First-principles data

Within PBEsol on HSE06 geometries, a C–Zn defect pair (C_{Al}–Zn_{Al}) in α-aluminum(III) oxide (R-3c, #167) (charge +2, spin 1, about C1 symmetry) is found to have a total aluminum spin population of -0.01 electrons, a total carbon spin population of 0.00 electrons, a total oxygen spin population of 1.95 electrons and a total zinc spin population of 0.07 electrons.
Within r2SCAN on HSE06 geometries, a Be–Ge defect pair (Be_{Al}–Ge_{Al}) in wurtzite aluminium nitride (P63mc, #186) (charge +1, spin 1/2, about C1 symmetry) is found to have a total aluminum spin population of 0.00 electrons, a total beryllium spin population of 0.01 electrons, a total germanium spin population of 0.00 electrons and a total nitrogen spin population of 0.99 electrons.